Simulation summary

Calculations on the reaction Rh(EtCp)(chd)* → Rh(chd)* + (EtCp)* on Rh(111) precovered with 10.2 H per nm² (1.57 nm² cell, chd: 1,3-cyclohexadiene) with harmonic transition-state theory on rev-vdW-DF2 (remark: this method missed its lab check on clean surfaces' barriers; any barrier to entering the layer is left out; DFT didn't follow the whole path; the saddle is mainly another motion than the bond's breaking; may be too fast, as any rise to the separated fragments isn't counted) yield a log10 γ (reaction probability per gas-phase collision with the surface, no blocking by the layer, 300 °C) of 0.0.
Calculations on substitutional indium on the hafnium site neighboring substitutional yttrium on the hafnium site (In_Hf–Y_Hf) in monoclinic hafnium oxide (charge -1, spin 1/2, about C1 symmetry, nucleus: O with 2 Hf at 2.10 to 2.13 Å and 1 In at 2.50 Å, with the most spin) with DD-PBE0 on HSE06 geometries (remark: this charge is never the stable one) yield an isotropic hyperfine interaction with the oxygen-17 nucleus of -40.8 MHz, an axial component of the ¹⁷O hyperfine tensor, (A∥ − A_iso)/2 of -118 MHz, a nuclear quadrupole coupling constant of ¹⁷O of -14.1 MHz and a site spin magnetisation (Voronoi-cell integration) of 0.779 electrons.
Calculations on an O vacancy occupied by a single H atom in amorphous In-Sn-Zn-O (In:Sn:Zn = 1:1:1) (charge state +1, H–Sn bonds 1.88 and 2.34 Å, H–In bond 2.36 Å, shortest H–O distance 2.60 Å) with r2SCAN (remark: a learned potential made the glass; this method's wavenumbers just missed their lab check) yield a largest harmonic wavenumber of the hydrogen vibrations of 1340 cm⁻¹ and a Bader charge on H of -0.49 e.
With HSE06 + one-dimensional multiphonon theory, we obtain for As on Si's site next to interstitial Cl in diamond cubic Si [Fd-3m] (net spin 0 μB at charge +2 and 1 μB at charge +1) (remark: one charge is never the lowest (negative U); the pair isn't bound at some charges; from an extrapolated curve; such values missed their lab check badly, and real capture can be far faster) a direct MPE hole capture cross section at 300 K (initial charge +1) of 1.9e-18 cm², a direct MPE hole capture cross section at 150 K (initial charge +1) of 1.5e-19 cm², a direct MPE hole capture cross section at 450 K (initial charge +1) of 5.6e-18 cm², a hole capture coefficient Cp at 300 K by direct multiphonon capture, initial charge state +1 of 2.9e-11 cm³/s and an apparent activation energy Eσ for hole capture at charge +1, from the cross-section near 300 K of 0.08 eV.
Calculations on a substitutional phosphorus atom neighboring a substitutional phosphorus atom (P_Ge–P_Ge) in diamond-cubic germanium [Fd-3m, cubic] (net spin moment: 0 μB for charge +2, 1 μB for charge +1) with HSE06 + one-dimensional multiphonon theory (remark: the pair isn't bound at some charges; from an extrapolated curve; such values missed their lab check badly, and real capture can be far faster) yield a direct NMP electron capture cross section, 300 K, charge state +2 of 3.2e-14 cm², a direct NMP electron capture cross section, 150 K, charge state +2 of 1.6e-14 cm², a direct NMP electron capture cross section, 450 K, charge state +2 of 4.6e-14 cm², a direct multiphonon rate coefficient for electron capture at T = 300 K into the defect with initial charge q = +2 of 8.1e-07 cm³/s and an activation energy of the electron capture cross-section near 300 K, charge state +2 of 0.03 eV.
With PBEsol on HSE06 geometries, we obtain for substitutional boron on the carbon site neighboring substitutional phosphorus on the carbon site (B_C–P_C) in 4H-silicon carbide (4H polytype, charge +1, spin 1/2, on the quasi-cubic site of C and the quasi-cubic site of C, about C1 symmetry, nucleus: Si with 3 C at 1.87 to 1.88 Å and 1 B at 2.01 Å, 2.01 Å from the atom with the most spin) a site spin magnetisation (Voronoi-cell integration) of 0.083 electrons.
With B2GP-PLYP-D3(BJ)//ωB97X-D3(BJ), we obtain for the gas-phase dissociative ionization e⁻ + BMe3(NHMe2) → BMe2(NHMe2)⁺ + CH3 + 2 e⁻ (remark: not checked against measurements) a thermochemical threshold at 0 K of 8.18 eV.
Calculations on a Si atom (bonded to 4 C at 1.84 to 1.92 Å; bonded to the added C; 5.7 Å into the 4H-SiC from the interface at the Si face (0001) of 4H-SiC) at interstitial C (charge +2; 6.8 Å into the 4H-SiC from the interface at the Si face (0001) of 4H-SiC) in a stack of SiO2 on the (0001) and (000-1) surfaces of 4H-SiC with PBEsol ΔSCF on HSE06 geometries (remark: atoms' shifts narrowly missed their lab check; one small model of the interface; the frozen core made Si's shifts 12% too large in test molecules) yield a Si 2p core-level shift relative to the same atom in the defect-free structure of 1.18 eV, an initial-state Si 2p binding energy shift relative to the same atom in the defect-free structure of 1.29 eV and a screening part of the defect-induced Si 2p core-level shift (same atom, with vs. without the defect) of -0.11 eV.
With ωB97X-D3(BJ), we obtain for an intermediate of the gas-phase oxidative addition Rh(EtCp) + PH3 → RhH(EtCp)(PH2) (total spin 1, having the pre-existing bonds as well as the new ones) a r(P–H) of the scissile bond of 1.64 Å, a Mayer bond order of the reaction's scissile P–H bond of 0.58, a Rh-P bond distance (bond that forms during the reaction) of 2.26 Å, a Rh-P MBO (bond formed on reaction) of 0.80, a Rh-H bond distance (bond that forms during the reaction) of 1.69 Å and a Rh-H MBO (bond formed on reaction) of 0.41.
With HSE06, we obtain for N on O's site near the interface of amorphous HfO2 on amorphous In3GaZn2O8 (0.5 Å into the amorphous In3GaZn2O8 from interface 1, at a site bonded to 1 Ga + 1 Hf + 1 Zn) (remark: one site in one model; a metastable level; the glass itself may hold the carrier; this method missed its lab check; includes rebonding) a configuration coordinate displacement ΔQ for the +1/0 transition of 13.0 amu^½ Å.
Calculations on an O atom (bonded to 2 In, 1 Ga and 1 Zn; 2.44 Å from the defect) at an O vacancy with one H 5.5 Å away (charge +1; as H on metal; the missing O was bonded to 1 In and 2 Ga; the metals nearest to the vacant site are Ga at 1.8 Å, Ga at 2.1 Å, In at 2.3 Å, Ga at 2.8 Å and Ga at 3.3 Å) in amorphous In-Ga-Zn oxide (In:Ga:Zn = 2:3:1) with LAK on r²SCAN geometries (remark: such values missed their lab check; a learned potential made the glass) yield a ¹⁷O C_Q of -1.44 MHz.
With HSE06, we obtain for a substitutional palladium atom (Pd_C) in cubic diamond (carbon) (minimum-energy configuration at every charge state) (remark: the spin is unsure) a thermodynamic transition level ε(+1/0) relative to the valence band maximum at a hydrostatic volumetric strain of -1.5% of 2.279 eV, a thermodynamic transition level ε(+1/0) relative to the valence band maximum at a hydrostatic volumetric strain of +1.5% of 2.224 eV, a thermodynamic transition level +1/0 above the valence band edge for -2% biaxial strain on (001), in the most stable defect orientation of 2.183 eV, a thermodynamic transition level +1/0 above the valence band edge for +2% biaxial strain on (001), in the most stable defect orientation of 1.924 eV, an ε(+1/0) − E_VBM for the lowest-energy orientation under [110] uniaxial stress at -1% strain of 2.198 eV and an ε(+1/0) − E_VBM for the lowest-energy orientation under [110] uniaxial stress at +1% strain of 2.219 eV.
Calculations on an interstitially incorporated O2 molecule in amorphous gallium-zinc oxide (Ga:Zn molar ratio of 5:1) (next to a void, where at charge 0 it settles as triplet-state O2, both O atoms lacking metal bonds, Fermi level at the bottom of the conduction band, O2 gas as the reference state) with r2SCAN (remark: a learned potential made the glass; not checked against measurements, and a related check on crystals missed; without dispersion; one site in one model) yield a formation energy at charge 0 of 0.66 eV and a formation energy at charge -1 of 0.07 eV.
Calculations on the pre-reaction complex of the gas-phase protolysis SnCl4 + CH3C(O)OH → Sn(CH3C(O)O)Cl3 + HCl (spin multiplicity 1) with PBE0-D3(BJ)//ωB97X-D3(BJ) (remark: not checked against measurements) yield a relative enthalpy ΔH at 298 K (isolated reactants taken as zero) of -36.8 kJ mol⁻¹.
With r2SCAN, we obtain for an O atom (bonded to 2 Ga and 1 Zn; to 2 In and 2 Ga without the defect; 1.59 Å from the defect) at interstitial H (charge -1; as a hydroxyl; nearest metals In at 2.6 Å, In at 2.6 Å, In at 2.6 Å, Ga at 2.7 Å and Zn at 2.9 Å) in amorphous In-Ga-Zn-O (In:Ga:Zn = 5:1:6) (remark: such values missed their lab check; a learned potential made the glass; it may ionize in a larger cell; metals trap two of the electrons, and in HSE06 such forms are almost never as stable as charge +1; includes a lasting rearrangement of the glass) a ¹⁷O C_Q of -3.30 MHz and a η (EFG) of 0.69.
With PBEsol, we obtain for N diffusion along the Σ9 (221)[1-10] symmetric tilt grain boundary in fcc Ir (remark: the same calculation in r2SCAN missed its lab check) a N interstitial migration barrier along [1-10] of 0.66 eV and a N interstitial migration barrier along [11-4] of 2.08 eV.